1. CH3Cl on the hydroxylated (0001) face of alpha-phase Al2O3 bearing 15.3 bridging OH nm⁻², not dissociated, surface concentration 0.73E14 cm-2: r2SCAN+rVV10 shortest hydrogen bond (O-H···Cl, from the surface's H to the acceptor) 2.40 Å, largest change in C-Cl bond length on adsorption 0.013 Å, largest change in C-H bond length on adsorption 0.003 Å
2. HNMe2 adsorbed on β-Si3N4(0001) with 6.0 NH2 and 6.0 NH per nm², not dissociated, surface concentration 0.67E14 cm-2: r2SCAN+rVV10 shortest hydrogen bond (N-H···N, from the surface's H to the acceptor) 2.08 Å
3. O3 adsorbed on θ-TaN(0001), with a full layer of NH in the places of the next N, coverage 1.12 per nm², intact: r2SCAN+rVV10 (remark: an idealized termination; at best metastable, as a reacted form is lower in r2SCAN+rVV10) shortest hydrogen bond (N-H···O, from the surface's H to the acceptor) 1.63 Å, largest change in O-O bond length on adsorption 0.070 Å
4. W(CO)6 adsorbed on Si0.5Ge0.5(100) with OH on the Si and H on the Ge of each dimer, on alternate sides of the row, not dissociated, surface concentration 0.82E14 cm-2: r2SCAN+rVV10 (remark: one random arrangement of the alloy) shortest hydrogen bond (O-H···O, from the surface's H to the acceptor) 2.24 Å
5. NH3 on alpha-cristobalite SiO2(101) bearing 4.9 surface OCH3 groups per nm², not dissociated, surface concentration 0.61E14 cm-2: r2SCAN+rVV10 (remark: distant slab atoms move, so it may depend on the cell's size; at best metastable, as a reacted form is lower in r2SCAN+rVV10) shortest hydrogen bond (N-H···O, from the adsorbate's H to the acceptor) 2.20 Å, largest change in N-H bond length on adsorption 0.003 Å
6. H2O on GaN(10-10) where each outermost Ga holds one NH2 and each outermost N holds one H, not dissociated, surface concentration 1.01E14 cm-2: r2SCAN+rVV10 shortest hydrogen bond (O-H···N, from the adsorbate's H to the acceptor) 1.68 Å, largest change in O-H bond length on adsorption 0.057 Å
7. Sn(NMe2)4 adsorbed on Si(100)-(2×1), with one OH and one H on each dimer, and every OH on the same side of the row, not dissociated, surface concentration 0.85E14 cm-2: r2SCAN+rVV10 (remark: at best metastable, as a reacted form is lower in r2SCAN+rVV10) shortest hydrogen bond (O-H···N, from the surface's H to the acceptor) 1.61 Å, largest change in Sn-N bond length on adsorption 0.046 Å, largest change in C-N bond length on adsorption 0.019 Å
8. F2 precursor or gas species adsorbed on hydroxylated anatase TiO2(001), terminal OH site density 4.7/nm², not dissociated, surface concentration 0.78E14 cm-2: r2SCAN+rVV10 (remark: the real surface's reconstruction is left out; at best metastable, as a reacted form is lower in r2SCAN+rVV10) shortest hydrogen bond (O-H···F, from the surface's H to the acceptor) 1.92 Å, largest change in F-F bond length on adsorption 0.082 Å